First-principles data

We ran HSE06@PBE on Pt1 S4 Sn1 (P3m1, No. 156) (remark: doubtful: the step to a band edge, which was taken from another method's bands, may not hold here) and found that its calculated largest energy gap near the Fermi level is 1.385 eV and its calculated ε(lowest unoccupied) − ε(highest occupied) is 1.385 eV.

We ran PBEsol on Na2TaNbO6 (C2) (remark: doubtful) and found that its effective mass of electrons is 2.29 mₑ.

We ran PBEsol on the Ge1 Ni1 Ti1 (010) surface (Pnma, No. 62) (t_film = 7.4 Å) and found that its WF is 4.47 eV.

We ran PBEsol on a tungsten dopant on a titanium site (site 1 of 2) in C5 Nb1 Ta2 Ti2 (R3m, No. 160) (x_W = 16.7%) and found that its a-axis lattice constant is 3.108 Å, its unit-cell edge length c is 37.94 Å, its average distance from the dopant site to its 6 nearest neighbors is 2.180 Å and its atomic volume change ΔΩ/Ω_0 is 0.041 %.

We ran PBEsol on N4 Nb1 Ti2 Zr1 (R3m, No. 160) and found that its D(E) averaged from about 0.2 eV below to about 0.2 eV above E_F is 0.395 states/eV per atom, its G_H is 172.0 GPa, its Young's modulus (Voigt–Reuss–Hill average) is 432.5 GPa, its second-order elastic constant C11 is 503.9 GPa, its second-order elastic constant C12 is 166.4 GPa and its second-order elastic constant C13 is 212.5 GPa.

When the orthorhombic RuB2 (100) surface (t_film = 4.3 Å) is calculated with PBEsol (remark: doubtful), the D(E) averaged from about 0.2 eV below to about 0.2 eV above E_F is 0.461 states/eV per atom.

We ran PBEsol+D3(BJ) on the Cd1 P2 Sn1 (11-20) surface (R3m, No. 160) (t_film = 8.5 Å) (remark: doubtful: it includes the strain energy of another functional's geometry) and found that its E_surf is 0.76 J/m^2.

When a neutral Rh-on-Zn antisite in Y2RhZn (P4/mmm) (32-atom cell) is calculated with PBE, the average outward relaxation of the first-neighbor shell around the defect is -0.061 Å and the maximum host-atom displacement is 0.062 Å.

We ran PBEsol on a neutral W vacancy (site 2 of 7) in TaW7N8 (Pm) (32-atom cell) and found that its D(E) averaged from about 0.4 eV below to about 0.4 eV above E_F is 0.392 states/eV per atom.

When a (11-20)-oriented slab of C1 Hf1 W1 (thickness ~8 Å, Ta replacing the outermost Hf atoms) is calculated with LDA, the WF is 4.14 eV.

When the neutral lead self-interstitial in tetragonal PbTiO3 (P4mm, No. 99) (30-atom host supercell, chemical potentials taken from the elemental phases) is calculated with PBEsol, the formation energy is 7.18 eV.

We ran RPBE on S substituting for N (next to 1 Hf, 1 Nb and 4 Zr) in Hf2Zr3NbN6 (P2/m) (1 in 12) and found that its D(E) averaged from about 0.4 eV below to about 0.4 eV above E_F is 0.326 states/eV per atom.